Computed values

formula, symmetry, case, method, remark, "change in the work of rigid separation from the pure host value, per tin atom [eV]", maximum traction under rigid separation (estimated at the r2SCAN peak-traction opening) [GPa], "peak traction change Δσ_max/σ_max,0 relative to the pure crystal (estimated at the r²SCAN peak opening) [%]"
copper, "Fm-3m, cubic", "cleavage fracture on a (100) plane decorated with Sn_Cu substitutional defects, Γ_Sn = 3.92 nm⁻² (1 per 4 primitive 2D cells), cell charge q = 0, cleaved between atomic planes spaced by 1.79 Å", r²SCAN+rVV10 on r²SCAN geometries, not checked against measurements, -1.16, 20.9, -17.3